| Crystal | Space group | Functional | Lattice parameter a [angstrom] | Unit-cell edge length b [angstrom] | c-axis lattice parameter [angstrom] |
|---|---|---|---|---|---|
| CsSrN9 | C2/c | r²SCAN | 9.161 | 10.19 | 9.040 |